| Formula | Space group | Method | Remark | ΔE_f [eV per atom] |
|---|---|---|---|---|
| HfSiC2 | R3m | PET-OMat-S (machine-learned potential) | - | -0.03 |
| WTaC2 | Imm2 | SevenNet-0 (machine-learned potential) | - | -0.18 |
| KAg3Br4 | Pm-3m | PBE | - | -0.69 |
| RuIr | P-3m1 | PBEsol | - | -0.02 |
| half-Heusler LuPdSb | F-43m | PBEsol | - | -1.08 |
| Nb2WCN2 | P3m1 | PBE | - | -0.78 |
| ZrWN | P3m1 | LDA | - | -0.92 |
| Pt2Cu3 | P-3m1 | PBE | doubtful: it includes the strain energy of another functional's geometry | 0.14 |
| NbRuSi | F-43m | PET-OMAD-S (machine-learned potential) | - | -0.33 |
| ScInN2 | R3m | PBEsol | - | -0.88 |
| WMoCSi | Pmm2 | LDA | - | -0.02 |
| Cd2ZnTe3 | I-4m2 | LAK | - | -0.61 |